Calculated properties

Compound & Space group & Case & measured & Method & Remark & Result \\
\hline
mercury telluride (HgTe) & P3$_{2}$21 & - & HgTe (F-43m): density = 8.2 g/cm³ (300 K) & GGA-PBE & doubtful & ρ$_{calc}$ 8.138 g/cm³ \\
alpha-BeI2 & Ibam & +0.8% uniaxial strain along [001] & - & PBE+D3(BJ) & - & distance from I to its farthest first-shell neighbor 2.420 Å; mean transverse normal strain -0.144 % \\
gold(I) iodide (AuI) & P4$_{2}$/ncm & - & - & GW (G0W0@PBE) & - & calculated E$_{gap}$ 2.10 eV \\
α-gallium arsenate & P3$_{1}$21 & - & - & HSE06@PBE & - & calculated direct gap E$_{g}$,dir 4.989 eV \\
ordered Ga$_{1.5}$Al$_{0.5}$NP & Cmm2 & +3.6% biaxial strain in the (001) plane & - & GGA-PBEsol & - & energy relative to the unstrained structure 20.23 meV per atom; average of the two in-plane principal stresses (tension taken as positive) 5.757 GPa \\
Zr$_{2}$Ta & P3m1 & - & - & EAM (force field) & - & Hill shear modulus 41.81 GPa; VRH Young's modulus 113.3 GPa; elastic stiffness coefficient c$_{11}$ 205.6 GPa; elastic stiffness coefficient c$_{12}$ 105.3 GPa; elastic stiffness coefficient c$_{13}$ 84.15 GPa; elastic stiffness coefficient c$_{33}$ 213.6 GPa \\
MgZn$_{5}$O$_{6}$ & P3m1 & +2% biaxial strain in the (0001) plane & - & PET-OMAD-S (machine-learned potential) & - & atomic volume 12.0 A^3/atom \\
Be & P63/mmc & - & - & GGA-PBEsol & - & average DOS within approximately ±0.2 eV of the Fermi level 0.056 states/eV per atom \\
AgH$_{2}$N & I-4 & at 2 GPa & - & r²SCAN & - & atomic volume 10.3 A^3/atom \\
Sn2AsBr & Amm2 & under 1.5 GPa pressure & - & r2SCAN+rVV10 & - & atomic volume 26.2 A^3/atom \\
PbSrSn$_{2}$O$_{6}$ & P-6m2 & - & - & GGA-PBEsol & - & ΔH$_{f}$ -1.61 eV atom⁻¹ \\
ordered Cd$_{0.5}$Zn$_{0.5}$O & P3m1 & at 20 GPa & - & HSE & - & calculated E$_{gap}$ 0.36 eV \\
LuScSi2O7 & C2 & - & - & GGA-PBEsol & - & lattice parameter a 6.595 Å; b-axis length 8.617 Å; lattice constant c 4.702 Å; ρ$_{calc}$ 4.933 g/cm³; avg. NN distance r$_{NN}$ 1.726 Å; angle β between the conventional lattice vectors a and c 102.1 degrees \\
ZrMo$_{3}$Fe$_{3}$Si$_{6}$ & Cmm2 & - & - & GGA-PBE & not the ground state & average DOS within approximately ±0.4 eV of the Fermi level 0.641 states/eV per atom; spin polarization near E$_{F}$ -14.56 %; max. atomic spin moment m$_{s}$ 2.018 μB \\
ordered ZnS$_{0.75}$Se$_{0.25}$ & P3m1 & - & - & HSE06@PBE & - & calculated E$_{gap}$ 2.75 eV \\
FeSi-type osmium monosilicide & P2$_{1}$3 & - & - & PET-OMat-S (machine-learned potential) & - & Hill shear modulus 67.17 GPa; VRH Young's modulus 181.7 GPa; elastic stiffness coefficient c$_{11}$ 233.2 GPa; elastic stiffness coefficient c$_{12}$ 191.8 GPa; elastic stiffness coefficient c$_{44}$ 139.6 GPa; Poisson's ratio (Hill) 0.353 \\
TiSiO4 & P2/c & at 8 GPa & - & GGA-PBEsol & doubtful & electron effective mass m* 2.11 m_0 \\
ordered CdS$_{0.75}$Se$_{0.25}$ & P-43m & +1% uniaxial strain along [110] & - & PET-OMAD-S (machine-learned potential) & - & atomic volume 25.6 A^3/atom \\
TiRuFe2O6 & R3 & - & - & MS2 & - & total magnetic moment per atom 0.18 Bohr magnetons per atom \\
ordered SnS$_{0.5}$Se$_{0.5}$ & - & ultrathin sheet, on the lattice of Ge2SSe & - & GGA-PBE & - & hole eff. mass (directional harmonic avg.) 0.180 m_0 \\
CaMgAsI & Pmm2 & - & - & GGA-PBEsol & - & distance from Ca to its farthest first-shell neighbor 3.135 Å \\
SnWO$_{5}$ & I4mm & - & - & GGA-PBEsol & doubtful & electron effective mass m* 1.09 m_0 \\
TiNi$_{4}$As$_{2}$ & P4$_{2}$/mnm & +3% uniaxial strain along [110], other dimensions held & - & revPBE & - & calculated E$_{gap}$ 0.00 eV \\
SnSi$_{2}$ & Fm-3m & - & - & GFN1-xTB (tight binding) & - & total-energy difference E − E_P-3m1 717.6 meV per atom \\